GaAs, iron at an interstitial site, charge +1, spin 3/2, about C3v symmetry, nucleus: As with 4 Ga at 2.47 to 2.49 Å and 1 Fe at 2.88 Å, 2.88 Å from the atom with the most spin, mean of 3 alike
functional: HSE06
arsenic-75 quadrupolar coupling constant CQ: 31.1 MHz
quadrupolar asymmetry parameter ηQ: 0.14
spin-up minus spin-down electron count in the atom's Voronoi cell: -0.010 electrons
spin-up minus spin-down s occupation in the atom's PAW sphere: 0.003 electrons
atomic p spin population ρp (PAW sphere): -0.007 electrons
atomic d spin population ρd (PAW sphere): 0.001 electrons